Sr₂SbF (space group P4/mmm) by RPBE → computed minimum direct band gap 0.593 eV
gallium(III) phosphide (GaP), [110], [001] shear strain component = +3% by GW (G₀W₀@PBE) → computed minimum direct band gap 2.515 eV [measured: unstrained GaP (F-43m): smallest direct gap = 2.88 eV (0 K)]